r2SCAN predicts that Ru2As3P (Pm) has a powder d of 52.2 pm/V, a largest d with pump and harmonic polarised alike of 76.9 pm/V and a Miller ratio of 0.009 pm/V. r2SCAN gives SnP₂Se₆ (R3, no. 146) a powder d of 38.8 pm/V, a largest d with pump and harmonic polarised alike of 51.5 pm/V and a Miller ratio of 0.102 pm/V.